Computed values

Compound, Space group, Method, Result
RhSb2Se8, P-1, PBEsol, average distance from Sb to its 6 nearest neighbors 2.893 Å
Ca8P2SbAsI4, P-1, PBE, average distance from Sb to its 6 nearest neighbors 3.047 Å
Ni8As6BiSb, Fmm2, PBE, average distance from Sb to its 6 nearest neighbors 2.552 Å
Bi2SbAsSe3Te3, Pm, PBE+D3(BJ), average distance from Sb to its 6 nearest neighbors 2.937 Å; average distance from As to its 6 nearest neighbors 2.921 Å
BiSb3SeTe5, Cm, PBE+D3(BJ), average distance from Sb to its 6 nearest neighbors 3.057 Å
Bi5SbAs6, Cm, PBE, average distance from Sb to its 6 nearest neighbors 3.145 Å; average distance from Bi to its 6 nearest neighbors 3.193 Å
BiSb3Se3Te3, Cm, r2SCAN+D3(BJ), average distance from Sb to its 6 nearest neighbors 2.990 Å; average distance from Bi to its 6 nearest neighbors 3.046 Å
Sn3Sb2As, Immm, PBE, average distance from Sb to its 6 nearest neighbors 3.080 Å
BiSb2AsSeTe5, Cm, PBE+D3(BJ), average distance from Sb to its 6 nearest neighbors 3.065 Å; average distance from As to its 6 nearest neighbors 2.891 Å